compound; case; theory; remark; average BEC of O along a [e]; mean Born effective charge Z*bb of O [e]; mean Z*cc(O) [e]
rutile TiO2 with 2 Ti replaced by Al and 1 oxygen vacancy in a supercell of 16 formula units; lowest arrangement found, (001) film at -1% biaxial strain, space group Fmm2, the ideal rutile cell's axes a ≤ b; PBEsol on r2SCAN+rVV10 geometries; "not checked against measurements; the rutile cell can't hold a distortion that may lower it"; -2.77; -2.77; -3.43
perovskite-structured DyAlO3; stress-free Pnma crystal, a ≤ b ≤ c along the pseudocubic cell edges; PBEsol on r2SCAN+rVV10 geometries; not checked against measurements; -2.23; -2.31; -2.31
(110)-oriented rock-salt SrO/BaO superlattice; 3 and 1 cation planes in turn, stress-free, space group Pmmm, pseudocubic axes a ≤ b; PBEsol on r2SCAN+rVV10 geometries; not checked against measurements; -2.53; -2.53; -2.54
rutile TiO2 supercell (8 formula units) with 1 Te substituting for Ti; stress-free, space group Cm, the ideal rutile cell's axes a ≤ b; PBEsol on r2SCAN+rVV10 geometries; not checked against measurements; -3.02; -3.02; -3.89
perovskite SrHfO3; (111) film at -2% biaxial strain, space group P21/c, pseudocubic axes a ≤ b ≤ c; PBEsol on r2SCAN+rVV10 geometries; not checked against measurements; -2.74; -2.74; -2.74
(110)-oriented TiO2/ZrO2 superlattice in the rutile structure; P-1 phase, 2/1 cation-layer periodicity, no external stress, ideal rutile frame with a ≤ b; PBEsol on r2SCAN+rVV10 geometries; "not checked against measurements; the rutile cell can't hold a distortion that may lower it"; -2.77; -2.75; -3.37
a (110) superlattice of rutile TiO2 and HfO2; 2 and 1 cation planes in turn, stress-free, space group P-1, the ideal rutile cell's axes a ≤ b; PBEsol on r2SCAN+rVV10 geometries; "not checked against measurements; the rutile cell can't hold a distortion that may lower it"; -2.76; -2.74; -3.37
RP-phase Sr4Ti3O10; (001) film clamped to the lattice of SrVO3, space group Cmce, the ideal Ruddlesden-Popper cell's axes a ≤ b; PBEsol on r2SCAN+rVV10 geometries; not checked against measurements; -3.18; -3.18; -2.85